DFT results

compound, symmetry, system, theory, remark, result, lab value
ordered Hf₀.₅Ti₀.₅O₂, P2₁2₁2, -, PET-OMat-S (machine-learned potential), -, volume 11.5 Å³/atom, -
tungsten disulfide, P6₃/mmc, +2% isotropic strain within the (0001) plane, LDA, -, lowest optical phonon at the zone centre (negative if imaginary) 30.39 cm⁻¹, -
HfNb₃, P2/m, -, PBE, -, density of states within about 0.2 eV of the Fermi level 1.409 states/eV per atom, -
ZrVW, Imma, "-1.5% biaxial strain in the (001) plane, other dimensions held", PBE, -, calculated band gap 0.00 eV, -
Ga5AlP6, Cm, -3% uniaxial strain along [010], PBE+D3, -, mean electron effective mass 0.33 m_e, -
TiVGeSi₃, C2, -, LDA, -, density of states within about 0.2 eV of the Fermi level 0.354 states/eV per atom, -
TaReTe₄, P6̄m2, -, rev-vdW-DF2, -, density of states within about 0.2 eV of the Fermi level 0.809 states/eV per atom, -
ordered NaBiS₁.₅Se₀.₅, Imm2, -, SCAN, doubtful: it includes the strain energy of another functional's geometry, formation energy -0.77 eV/atom, -
Bi₂ScAlO₆, P4/mmm, -, PBE, -, hole mass (harmonic mean over directions) 1.453 m_e, -
zinc-blende Si₀.₅Ge₀.₅, -, -, LDA, -, energy relative to the Cm structure 3.25 meV/atom, -
hexagonal diamond silicon, P6₃/mmc, "+2.4% [11̄00] uniaxial strain, lateral dimensions fixed", CHGNet 0.3.0 (machine-learned potential), -, lowest optical phonon at the zone centre (negative if imaginary) 135.2 cm⁻¹, -
TiSi₂O₆, C222, +2.4% isotropic strain within the (100) plane, LDA, -, lattice constant a 4.995 Å; lattice constant b 9.593 Å; lattice constant c 5.938 Å; density 2.335 g/cm³; mean distance to the nearest neighbour 1.642 Å; shortest distance from O to its first shell of neighbours 1.613 Å, -
TiPdSi₂, Pmc2₁, -1% isotropic strain within the (100) plane, PBEsol, -, "density of states within about 0.2 eV of the Fermi level 0.441 states/eV per atom; energy relative to the unstrained cell 1.744 meV/atom; mean in-plane stress, positive in tension -1.732 GPa", -
CoCuTe₄, P2₁/c, +3% isotropic strain within the (001) plane, PBEsol, -, volume 22.3 Å³/atom, -
diamond (carbon), -, -, LDA, -, calculated smallest direct gap 5.614 eV, "smallest direct gap = 7.4 eV (diamond, single crystal, 300 K, type IIa, optical)"
ordered Ga₀.₅Al₀.₅N, R3̄m, pressurized to 12 GPa, PBEsol, without LO-TO splitting, highest zone-center phonon frequency 725 cm-1, -
ordered Zr₀.₅Ti₀.₅CoBi, P4̄m2, -, PET-OMat-S+D3(BJ) (machine-learned potential), -, volume 18.6 Å³/atom, -
KCoGaF6, Imma, -, r²SCAN, -, largest spin moment on one atom 2.760 μB, -
chalcopyrite silver gallium sulfide, -, -, PET-MAD-S 1.6 (machine-learned potential), -, bulk modulus 62 GPa, "bulk modulus = 60 GPa (isothermal, static compression)"
NaLaHf₂O₆, I4̄2m, -2% isotropic strain within the (110) plane, r²SCAN, -, lattice constant a 5.632 Å; lattice constant c 8.075 Å; density 7.976 g/cm³; mean distance to the nearest neighbour 2.128 Å; shortest distance from O to its first shell of neighbours 2.015 Å; longest distance from O to its first shell of neighbours 2.085 Å, -
Al2PAs, R3m, -, WC, -, transverse speed of sound in a polycrystal 3.737 km/s; elastic Debye temperature 441.7 K, -
WReS₂Se₂, P6̄m2, -, PBEsol, doubtful: it includes the strain energy of another functional's geometry, formation energy -0.46 eV/atom, -
PtNiGeSi, Pm, pressurized to 7.5 GPa, r²SCAN, -, density of states within about 0.2 eV of the Fermi level 0.231 states/eV per atom, -
TaMo₃S₆Se₂, Imm2, -2% uniaxial deformation along [100], PBE+D3(BJ), -, "energy relative to the unstrained cell 4.764 meV/atom; uniaxial stress, positive in tension -4.293 GPa", -
VWN₂, Pmm2, pressurized to 10 GPa, PBEsol, -, volume 9.0 Å³/atom, -
orthorhombic tin selenide, Pnma, +2.4% isotropic strain within the (100) plane, PBE0@PBE, "doubtful: the step to a band edge, which was taken from another method's bands, may not hold here", calculated band gap 1.77 eV, "unstrained SnSe (α, Pnma): band gap = 0.86 eV"
RbH8InN4, P4/n, +1.5% biaxial strain in the (001) plane, PBEsol, -, mean electron effective mass 0.41 m_e, -
Sr₂TiNbO₆, I4/m, -, AM05, -, formation energy -3.16 eV/atom, -
GST, Cm, +3% uniaxial deformation along [001], r²SCAN, -, volume 32.4 Å³/atom, -
CoNi₃GeSi₃, Pm, +3% isotropic strain within the (010) plane, LDA, -, "density of states within about 0.2 eV of the Fermi level 0.300 states/eV per atom; energy relative to the unstrained cell 6.591 meV/atom; mean in-plane stress, positive in tension 3.059 GPa", -
2H-zinc sulfide, -, -, PBE0, -, calculated band gap 3.97 eV, "band gap = 3.91 eV (2H, 2 K, gap at Gamma)"
Zr₇C₃N₄, C2/m, -, MACE-MPA-0 (machine-learned potential), without LO-TO splitting, highest zone-center phonon frequency 570 cm-1, -